Formula & Space group & observed & Theory & Result \\
\hline
Y-Fe-Al compound YFeAl4 & No. 51 & - & DFT-r2SCAN & plasma frequency 2.33 eV; Fermi velocity vF (rms) 3.16 ×10⁵ m/s; resistivity–mean free path product (ρλ) 31.4 ×10⁻¹⁶ Ω m²; plasma frequency along the direction where it is lowest 1.91 eV; largest intraband plasma frequency 2.78 eV; product of bulk resistivity and mean free path (ρ0λ) along the optimal axis 21.5 ×10⁻¹⁶ Ω m² \\
MgO4S & No. 82 & MgO4S (orthorhombic, Cmcm): refractive index = 1.56 (at 589 nm, single value) & r2SCAN shifted to the HSE06 gap & long-wavelength refractive index 1.42; ε∞ 2.01; refractive index at 589 nm 1.43; birefringence in the long-wavelength limit 0.005; double refraction for 589 nm light 0.005; Abbe number Vd 84 \\
Ba6PSSb2 & No. 14 & - & r2SCAN+rVV10 & ⟨V_Bader⟩(Ba) 34.1 Å³; ⟨V_Bader⟩(Sb) 64.2 Å³; ⟨V_Bader⟩(P) 42.0 Å³; ⟨V_Bader⟩(S) 36.9 Å³ \\
DyPdSb (dysprosium palladium antimonide) & No. 186 & - & DFT-r2SCAN & imaginary part of the interband dielectric function at 3 eV 15; imaginary part of the interband dielectric function at 5 eV 11 \\
IrSSb & No. 14 & - & DFT-r2SCAN & B0 148 GPa \\
Y-Pt-Ga compound Y2Pt5Ga4 & No. 69 & - & DFT-r2SCAN & D(EF) with spin-orbit interaction 0.41 per eV per atom \\
MgCd2ZnO4 (magnesium cadmium zinc oxide) & No. 74 & - & DFT-r2SCAN & 4d-projected electron count per Cd site in the occupied bands 9.9; normalized first moment of the occupied Cd 4d projected density of states about the VBM -7.15 eV; 3d-projected electron count per Zn site in the occupied bands 9.9; normalized first moment of the occupied Zn 3d projected density of states about the VBM -4.81 eV; 2p-projected electron count per O site in the occupied bands 5.4; normalized first moment of the occupied O 2p projected density of states about the VBM -2.52 eV \\
Y-Ga-Al compound YGa2Al2 & No. 139 & - & DFT-r2SCAN & hyperbolic bandwidth 0.00 eV; mean ε2 over 800–2500 nm (interband only, no Drude term) 34 \\
Se5Sr2Te & No. 18 & - & r2SCAN+rVV10 & shortest Se–Se distance 2.42 angstrom; nearest-neighbour Te–Se distance 2.63 angstrom; nearest-neighbour Sr–Se distance 3.06 angstrom \\
Ag2B2SeS3 & C2 & - & DFT-r2SCAN & conduction-band density-of-states effective mass 0.39 m₀; effective density of states in the conduction band at 300 K 6e+18 per cm³; energy distance from the lowest conduction band to the next 0.60 eV; mh 1.1 m₀; density of states effective mass of holes 1.5 m₀; valence-band effective DOS at 300 K 4.5e+19 per cm³ \\
Ba3Th2PuN6 (barium thorium plutonium nitride) & No. 12 & - & DFT-r2SCAN & D(EF) with spin-orbit interaction 0.04 per eV per atom \\
Ba5Bi2O2 (barium bismuth oxide) & No. 123 & - & r2SCAN+rVV10 & bulk-to-shear modulus ratio 2.32; longitudinal acoustic velocity 3.20 km s⁻¹; sound velocity vT (shear mode) 1.68 km s⁻¹; average elastic wave velocity vm 1.88 km s⁻¹; Debye temperature (ΘD) 173 K; κ_min 0.35 W m⁻¹ K⁻¹ \\